Simulation summary

C-type yttrium(III) oxide, F$_{O}$-F$_{O}$ complex, charge +1, spin 1/2, about C1 symmetry, nucleus: Y with 6 O at 2.28 to 2.33 Å, 3.89 Å from the atom with the most spin; HSE (remark: hardly checked against measurements for such a metal; this charge is never the stable one; the orbital term is left out, and may be large; the isotropic part lacks core polarization); principal ⁸⁹Y hyperfine value (smallest in size) -17.8 MHz; principal ⁸⁹Y hyperfine value (middle in size) -17.9 MHz; principal ⁸⁹Y hyperfine value (largest in size) -21.2 MHz